We ran PBE on the (11-20) face of WC-type WN (8.6-Å-thick slab) and found that its mean NN distance is 2.137 Å, its slab thickness d between the centres of the outermost atoms is 7.040 Å and its shortest nearest-neighbor distance is 2.096 Å.
We ran r²SCAN on the (110) surface of tetragonal zircon BiVO4 (space group I41/amd) (7.7 Å film) and found that its mean NN distance is 1.818 Å, its slab thickness d between the centres of the outermost atoms is 7.002 Å and its shortest nearest-neighbor distance is 1.670 Å.
We ran PBE on the (11-20) surface of MgZnO2 (space group P3m1) (6.6 Å film) and found that its mean NN distance is 1.926 Å, its slab thickness d between the centres of the outermost atoms is 5.035 Å and its shortest nearest-neighbor distance is 1.886 Å.
When the (110) face of hafnium zirconium nitride (HfZrN<sub>2</sub>) (space group No. 123) (6.8-Å-thick slab) is calculated with PBE, the mean NN distance is 2.221 Å, the slab thickness d between the centres of the outermost atoms is 4.803 Å and the shortest nearest-neighbor distance is 2.143 Å.
We ran r²SCAN on the (001) face of Ca-Bi compound CaBi<sub>2</sub> (space group No. 63) (9.0-Å-thick slab) and found that its mean NN distance is 3.125 Å, its slab thickness d between the centres of the outermost atoms is 6.940 Å and its shortest nearest-neighbor distance is 3.014 Å.
When the (11-20) face of mercury cadmium zinc oxide (HgCd<sub>2</sub>ZnO<sub>4</sub>) (space group No. 156) (8.7-Å-thick slab) is calculated with PBEsol, the mean NN distance is 2.039 Å, the slab thickness d between the centres of the outermost atoms is 7.201 Å and the shortest nearest-neighbor distance is 1.846 Å.
When the (010) face of Ta-Al compound TaAl (space group No. 65) (19.0-Å-thick slab) is calculated with PBE, the mean NN distance is 2.805 Å, the slab thickness d between the centres of the outermost atoms is 16.83 Å and the shortest nearest-neighbor distance is 2.747 Å.
When the (101) face of calcium cadmium fluoride (CaCdF<sub>4</sub>) (space group No. 123) (9.5-Å-thick slab) is calculated with PBE, the mean NN distance is 2.356 Å, the slab thickness d between the centres of the outermost atoms is 7.953 Å and the shortest nearest-neighbor distance is 2.345 Å.
We ran r²SCAN on the (11-20) surface of KAsF6 (space group R-3) (3.7 Å film) and found that its mean NN distance is 1.862 Å, its slab thickness d between the centres of the outermost atoms is 2.451 Å and its shortest nearest-neighbor distance is 1.740 Å.
When the (110) face of Co-Pt-Al compound Co<sub>2</sub>PtAl (space group No. 47) (4.3-Å-thick slab) is calculated with PBEsol, the mean NN distance is 2.461 Å, the slab thickness d between the centres of the outermost atoms is 2.532 Å and the shortest nearest-neighbor distance is 2.364 Å.
We ran rev-vdW-DF2 on an isolated sheet of B<sub>2</sub>CTe (space group No. 160) (2-layer) and found that its mean NN distance is 1.794 Å, its out-of-plane distance between the outermost atoms is 9.146 Å and its avg. interlayer spacing is 6.074 Å.
We ran r²SCAN on the (100) face of thallium gallium telluride (TlGaTe<sub>2</sub>) (space group No. 140) (4.2-Å-thick slab) and found that its mean NN distance is 2.854 Å, its slab thickness d between the centres of the outermost atoms is 2.792 Å and its shortest nearest-neighbor distance is 2.658 Å.